First-principles data

Crystal  Space group  Functional  Result
ZrAgAl₂  P4/mmm, #123  r²SCAN  minimum Ag–Al interatomic distance 2.90 angstrom; minimum Zr–Al interatomic distance 2.90 angstrom
BaZn₅  Pnma, #62  r²SCAN  closest Zn–Zn contact distance 2.55 angstrom; minimum Ba–Zn interatomic distance 3.36 angstrom
ZrNbO₄F  P222₁, #17  r²SCAN  minimum Nb–O interatomic distance 1.76 angstrom; minimum Zr–O interatomic distance 2.03 angstrom; minimum Zr–F interatomic distance 2.08 angstrom
RbNa₂InF₆  R3, #146  r²SCAN  minimum In–F interatomic distance 2.09 angstrom; minimum Na–F interatomic distance 2.21 angstrom; minimum Rb–F interatomic distance 2.67 angstrom
Ca2Cu3Si  P63/mmc  r²SCAN  minimum Cu–Si interatomic distance 2.56 angstrom; minimum Ca–Cu interatomic distance 2.98 angstrom
Ta₂Co₃Ni₃  Pmmm, #47  r²SCAN  minimum Ta–Co interatomic distance 2.52 angstrom; minimum Co–Ni interatomic distance 2.53 angstrom; closest Ni–Ni contact distance 2.54 angstrom
Cs₆Pb₂O₅  P-1, #2  r2SCAN+rVV10  minimum Pb–O interatomic distance 2.15 angstrom; minimum Cs–O interatomic distance 2.78 angstrom
CaMg₁₁Ag  C2/m, #12  r²SCAN  minimum Mg–Ag interatomic distance 2.88 angstrom; closest Mg–Mg contact distance 2.88 angstrom; minimum Ca–Mg interatomic distance 3.61 angstrom
Au₂Zn₂Sn  P4/mbm, #127  r²SCAN  minimum Au–Zn interatomic distance 2.71 angstrom; closest Sn–Sn contact distance 2.92 angstrom
CrFe3  Fm-3m  r²SCAN  minimum Cr–Fe interatomic distance 2.49 angstrom; closest Fe–Fe contact distance 2.49 angstrom
Cs₃Cr₂O₈H  C2/m, #12  r²SCAN  minimum O–H interatomic distance 1.21 angstrom; minimum Cr–O interatomic distance 1.62 angstrom; minimum Cs–O interatomic distance 3.09 angstrom
AgZn2WO6  C2/m  r²SCAN  minimum W–O interatomic distance 1.85 angstrom; minimum Zn–O interatomic distance 1.88 angstrom; minimum Ag–O interatomic distance 2.14 angstrom
MnGeTeO₆  P-31c, #163  r2SCAN+U  minimum Ge–O interatomic distance 1.90 angstrom; minimum Te–O interatomic distance 1.93 angstrom; minimum Mn–O interatomic distance 2.24 angstrom
vanadia (V₂O₅)  C2/m, #12  r2SCAN+rVV10  minimum V–O interatomic distance 1.58 angstrom
Sr₄Ga₃  P-3, #147  r²SCAN  closest Ga–Ga contact distance 2.62 angstrom; minimum Sr–Ga interatomic distance 3.30 angstrom
KCuPu₂Cl₈  P-1, #2  r2SCAN+rVV10  minimum Cu–Cl interatomic distance 2.11 angstrom; minimum Pu–Cl interatomic distance 2.77 angstrom; minimum K–Cl interatomic distance 2.97 angstrom